First-principles data

With PBEsol, we obtain for the band of the antisymmetric Si-C stretch of CH3 bonded to Si (mixed with the rock of CH3 bonded to Si; the higher in wavenumber of 2 such; 2 modes per cell) at the reacting site after the step SiMe3(NMe2) → SiMe3* + NMe2* on bare (10$\bar{1}$0) surface of GaN (cell covering 1.0 square nanometres) (remark: the product may have lower forms) a bond length averaged over the stretching bonds of 1.872 Å.
With ωB97M-V//r²SCAN+rVV10, we obtain for the ligand transfer F* + AlCl2(CH3) → Cl* + AlFCl(CH3), which hands Cl to a top Si atom (originally bonded to 3 N and 1 F) on β-Si$_3$N$_4$(0001) surface terminated with 6.0 F and 6.0 NH per nm² (simulation cell with a 1.50 nm² cross-section parallel to the surface) (remark: not checked against measurements) an E$_{ads}$ before reaction (negative = bound) of -0.95 eV, a ΔE$_{rxn}$ (separated reactants → separated products) of 0.37 eV, a reaction energy before product desorption, relative to the separated reactants of -0.62 eV and an energy change on desorption of the gaseous product of 0.98 eV.
Calculations on the elementary step HCOOH* → COOH* + H* on the Ru(0001) surface precovered by 1.9 chd nm⁻² (1.59 nm² cell, chd: 1,3-cyclohexadiene) with harmonic transition-state theory on rev-vdW-DF2 (remark: this method missed its lab check on clean surfaces' barriers; any barrier to entering the layer is left out) yield a log10 of the reactive uptake coefficient at 300 °C, excluding site blocking by the layer of -0.1.
With DD-r²SCAN, we obtain for the F interstitial in c-In$_2$O$_3$ (overall spin moment 2 μB when the defect charge is +1, 1 μB when it is 0) (remark: the same atoms are lower as another defect; from an extrapolated curve; such values missed their lab check) a Franck–Condon shift d$_{FC}$ in charge state +1, from the geometry of charge state 0 of 0.82 eV and a Huang–Rhys factor on the q = +1 potential energy surface, starting from the q = 0 structure of 28.
Calculations on the ligand transfer F* + BCl3 → Cl* + BFCl2, which hands Cl to a top Ca atom (originally bonded to 7 F) on (111) CaF$_2$ surface (simulation cell with a 1.52 nm² cross-section parallel to the surface) with rev-vdW-DF2//r²SCAN+rVV10 (remark: r2SCAN+rVV10 missed its lab check on barriers; a lower path may exist; a more strongly bound state lies off this path; the saddle may be that of another motion) yield an overall activation energy with desorption included, taken as the largest climb from any state to a later one of 0.40 eV.
Calculations on the first intermediate in the aqueous cleavage of the Si-O bond of SiF3-OHf(OH)3 (a cluster model of a silicate of Hf) by water (3 further explicit waters, in pure water, associative path; at this point: adduct) with B3LYP-D4/C-PCM yield a Si–O distance to the leaving group of 1.631 Å.
With r2SCAN, we obtain for an O atom (bonded to 3 In and 1 Ga; 3.67 Å from the defect) at an O vacancy holding one H (charge +1; as H on metal; the missing O was bonded to 4 In; nearest metals In at 2.2 Å, In at 2.2 Å, In at 2.4 Å, In at 2.6 Å and In at 3.6 Å) in amorphous In-Ga-O with In:Ga = 2:1 (remark: such values missed their lab check; a learned potential made the glass) a ¹⁷O C_Q of -1.44 MHz and an electric field gradient asymmetry parameter of 0.44.
With optB88-vdW//rev-vdW-DF2, we obtain for the reaction Rh(CH2CHCH2)(CO)2* → Rh(CH2CCH2)(CO)2* + H* on Si-terminated MnP-type RhSi(011) (axes b < a < c) precovered with 3.8 N(CH3)2 per nm² (1.58 nm² of surface per periodic cell) (remark: the same calculation in rev-vdW-DF2 missed its lab check on clean surfaces' barriers; the barrier may be too low, as DFT didn't follow the whole path) an activation energy from the adsorbed reactant of 1.72 eV, a transition-state energy relative to the gas-phase reactant of -0.42 eV and a transition-state energy relative to that on the clean surface, both referenced to the gas phase of 0.50 eV.
With optB88-vdW on rev-vdW-DF2 geometries, we obtain for an ordered monolayer of the alcohol C18H38O (R-OH → RO* + ½ H2, R = octadecyl) on bare Co(0001) (remark: this kind of calculation missed its lab check) a surface density that minimises the energy per adsorbed molecule (3.81, 4.76 and 5.44 compared) of 4.76 molecules/nm².
Calculations on $\mathrm{Cl_{i}}$ diffusion in Ni$_2$Si (space group Pnma, orthorhombic) (highest saddle for diffusion along [010], Cl coordinated by 6 Ni and 3 Si, host Si off lattice sites) with r2SCAN yield a lower vibrational energy ħω of Cl perpendicular to the migration path (host atoms fixed) of 43 meV and a ħω of Cl (stiffer of two modes perpendicular to the path, fixed host) of 51 meV.
Calculations on an N atom (bonded to 2 C and Hf, and to Pt of the surface; one of 2 alike) of intact adsorbed Hf(NMe2)4 on pristine Pt(111) (at a coverage of 0.94/nm²) with r²SCAN on r²SCAN+rVV10 geometries yield a ground-state partial charge on N from Bader analysis of -1.09 e, a Bader charge on N in the core-hole state, including the charge of the hole of -1.14 e and a ΔN$_{Bader}$ of the adsorbate (core-hole state minus ground state, overestimates charge transfer) of 0.71.
With r²SCAN+rVV10, we obtain for the reaction O-B(OMe)2* + H2O → O-B(OH)(OMe)* + MeOH (co-reactant's ligand exchange; following O-H* + B(OMe)3 → O-B(OMe)2* + MeOH; the grafted B is bonded to one O of the surface) on α-cristobalite SiO2(101) with 4.9 single silanols per nm² (1.63 nm² cell) (remark: this method missed its lab check on barriers; a higher saddle may lie on the way) a ΔE‡ relative to the adsorbed reactants of 0.79 eV, a TS energy relative to isolated reactants of 0.02 eV, a transition-state energy relative to the adsorbed products of 0.51 eV and an effective barrier with desorption included (largest climb from any state to a later one along the reaction path) of 1.09 eV.
Calculations on a pair made of a Si-on-C antisite and F incorporated on the C sublattice in 4H-SiC (space group P6$_3$mc, hexagonal) (ground-state structure at each charge state q) with DD-r²SCAN (remark: not checked against measurements) yield a (0/+) charge transition level above the VBM of 2.96 eV, a pressure dependence of the (+1/0) level above E$_V$, d(E$_T$ − E$_V$)/dP of 13 meV/GPa and a d[E$_C$ − ε(+1/0)]/dP of -10 meV/GPa.
Calculations on the Σ3 (22-1)/(001)[1-10] asymmetric tilt grain boundary in fcc Cu (pulled along its normal at 0 K with the lateral lattice held, 42-site bicrystal 2.5 Å across at its narrowest with boundaries 13 Å apart, 450 eV cutoff, strain counted from the clean bicrystal's length) with r2SCAN (remark: not fully relaxed) yield a largest void radius r$_{void}$ to the nearest atomic center at ε = 21% of 2.5 Å and a maximum relative lateral slip of neighbor atoms at 21% strain of 0.4 Å.
With rev-vdW-DF2, we obtain for the band of the rock of CH3 bonded to N (the highest in wavenumber of 3 such; one mode per cell) at the reacting site before the step SiMe3* → SiMe2* + Me* (earlier: SiMe3(NMe2) dissociates at its bond to NMe2) on bare Al(111) surface (cell covering 1.1 square nanometres) (remark: not checked against measurements) a per-cell infrared absorption intensity for light polarized normal to the surface of 1.4 km/mol.
With r2SCAN, we obtain for a Ga atom (neighbours O at 1.83, 1.85, 1.88 and 2.00 Å; nearest metal Zn at 3.10 Å; 2.0 Å from the defect) at an O vacancy (charge +2; the missing O was bonded to 1 Ga and 3 Zn; nearest metals Ga at 2.0 Å, Zn at 2.1 Å, Zn at 2.7 Å, Zn at 2.8 Å and Ga at 3.4 Å) in amorphous InGaZnO_x (In/Ga/Zn molar ratio 1/3/6) (remark: such values missed their lab check; a learned potential made the glass) a ⁷¹Ga C_Q of 20.5 MHz and an electric field gradient asymmetry parameter of 0.40.